## SrTaNO$_2$ (Pmc2$_1$), (010) surface plane, 5.7-Å-thick slab
PBE results
electron affinity: 0.81 eV

## MoReS2Te2 (Imm2), Bi substituting for Te (next to 2 Mo and 1 Re), 12.5% Bi
PBEsol results
remark: doubtful: the average over energy may be far from the value at the Fermi level itself, and can even change the other way
density of states within about 0.4 eV of the Fermi level: 0.346 states/eV per atom

## CdCl2-type nickelous chloride
PBE results
magnetic moment: 0.67 μB per atom

## ordered Sn$_{0.5}$Ge$_{0.5}$O$_2$ (P2$_1$2$_1$2), (010) surface plane, 5.1-Å-thick slab
PBE+D3(BJ) results
ionization energy: 7.20 eV

## orthorhombic platinum monosilicide, (100) surface plane, 11.3-Å-thick slab
RPBE results
work function: 4.78 eV
measured: PtSi (Pnma): work function 4.97 eV

## NaHg$_2$ (P6/mmm), (10-10) surface plane, 4.5-Å-thick slab
PBE results
mean distance to the nearest neighbour: 3.170 Å
distance between the film's outermost nuclei: 3.096 Å
shortest distance between two atoms: 3.096 Å

## Si$_3$C (R3m), (11-20) surface plane, 9.9-Å-thick slab
LDA results
work function: 4.88 eV

## Mg$_2$MnB$_6$ (C2/m)
PBEsol results
lattice constant a: 8.452 Å
lattice constant b: 3.012 Å
lattice constant c: 6.174 Å

## Al$_6$SbP$_2$As$_3$ (P31m)
PBEsol results
electron effective mass: 0.30 electron masses

## RuCoSi2Sb2 (R3m)
PBEsol results
density of states within about 0.2 eV of the Fermi level: 0.315 states/eV per atom

## MgZnSc$_2$Al$_2$O$_8$ (Imm2)
PBEsol results
remark: doubtful
hole mass (harmonic mean over directions): 1.053 m_e

## Ti$_3$AlN$_4$ (P-43m)
PET-MAD-S 1.6 (machine-learned potential) results
volume: 11.7 Å³ per atom